one-shot HSE06 on r2SCAN+rVV10 orbitals and geometries run on vacuum-separated Hf0.5Zr0.5O2 (100) slab containing 6 cation planes and constructed from the nonpolar orthorhombic structure (space group Pbcn), indexed with a = 4.9 Å, b = 5.7 Å, c = 5.2 Å, alternating Hf/Zr layers, coverage of 2 H2O per 30 Å² surface cell on each side (remark: not checked against measurements; sensitive to the arrangement of H; the k-mesh can miss a band edge) finished: electron affinity E_vac − EC (bulk EC, avg. of both faces) = 1.86 eV
HSE06 on r2SCAN+rVV10 geometries run on free-standing (001) slab of tetragonal (P42/nmc) HfO2 with 6 cation layers, Miller indices referred to a 3.6 × 3.6 × 5.2 Å cell, 2 NH3 adsorbed per 25 Å² surface cell on each side (remark: not checked against measurements; the lowest empty level may be a vacuum state; it may have no barrier to the lower form; sensitive to the arrangement of H; only metastable; the k-mesh can miss a band edge) finished: electron affinity χ (two-surface average) = 0.64 eV, theoretical band-gap energy (counting any surface states) = 4.3 eV